Computed values

- pyrite-type silicon diphosphide (space group No. 205), (001)-oriented surface, d_slab = 5.7 Å: MS2 (remark: doubtful: the gap is so narrow that the bands may be crossed or inverted) calculated electronic band gap 0.11 eV [experiment: bulk SiP2 (phase not stated): band gap 2.0 eV]
- Ga6P2As3Sb (space group No. 8): RPBE calculated electronic band gap 0.16 eV
- Al2Ga2Te2SeS (space group No. 156): vdW-DF-cx calculated electronic band gap 0.67 eV
- PbSn2O3 (space group No. 11), (010)-oriented surface, d_slab = 7.9 Å: GGA-PBEsol calculated electronic band gap 0.94 eV
- niobium carbide (NbC), (001)-oriented slab, ~11 Å thick, outermost Nb replaced by Ta: WC calculated electronic band gap 0.00 eV
- Sr3ZrHf2O9 (space group No. 65): HSE06@PBE calculated electronic band gap 5.44 eV
- rock-salt LaN (space group Fm-3m): B3LYP calculated electronic band gap 1.31 eV
- SrInAl2Sb (space group No. 156): PBE+rVV10L calculated electronic band gap 0.00 eV